Computed values

Task: estimate the DFT (r2SCAN) result for Ni3Co4 [P6_3/m].
Answer: net spin moment 1.35 μB/atom

Q: What does DFT (r2SCAN) give for CoLaGe [P4/nmm]?
A: The bulk modulus is 62 GPa.